Calculated properties

intermetallic Ag₃Cu₂NiSn₂ in #38, ε_biax = -0.75% in the (010) plane by DFT (PBEsol) → theoretical E_gap 0.00 eV